First-principles data

| Crystal | Space group | Case | Theory | Remark | Result |
|---|---|---|---|---|---|
| Ta2C | P-3m1 | dissolved In, rich limits set by the pure elements or spontaneous vacancies, ignoring other compounds | PBEsol on r2SCAN geometries | the same calculation in r2SCAN missed its lab check | activation energy for Ta-vacancy-mediated diffusion at equilibrium under Ta-rich conditions, referenced to the most stable site 8.65 eV; equilibrium activation energy for diffusion by the Ta vacancy mechanism, relative to its most stable site (C-rich limit) 7.65 eV |
| ditantalum nitride | P-31m | Cd dissolved, rich limits set by the pure elements or spontaneous vacancies, ignoring other compounds | r2SCAN meta-GGA | this method missed its lab check | activation energy for Ta-vacancy-mediated diffusion at equilibrium under Ta-rich conditions, referenced to the most stable site 6.06 eV; equilibrium activation energy for diffusion by the Ta vacancy mechanism, relative to its most stable site (N-rich limit) 4.52 eV |
| TaN | P-6m2 | dissolved Be, rich limits set by the pure elements or spontaneous vacancies, ignoring other compounds | optB86b-vdW on r2SCAN geometries | the same calculation in r2SCAN missed its lab check; this route is in doubt | activation energy for Ta-vacancy-mediated diffusion at equilibrium under Ta-rich conditions, referenced to the most stable site 5.66 eV; equilibrium activation energy for diffusion by the Ta vacancy mechanism, relative to its most stable site (N-rich limit) 2.63 eV |
| tantalum carbide | Fm-3m | Ir dissolved, rich limits set by the pure elements or spontaneous vacancies, ignoring other compounds | PBEsol on r2SCAN geometries | the same calculation in r2SCAN missed its lab check | activation energy for Ta-vacancy-mediated diffusion at equilibrium under Ta-rich conditions, referenced to the most stable site 7.76 eV; equilibrium activation energy for diffusion by the C vacancy mechanism, relative to its most stable site (Ta-rich limit) 3.95 eV; equilibrium activation energy for diffusion by the Ta vacancy mechanism, relative to its most stable site (C-rich limit) 7.33 eV; activation energy for C-vacancy-mediated diffusion at equilibrium under C-rich conditions, referenced to the most stable site 5.24 eV |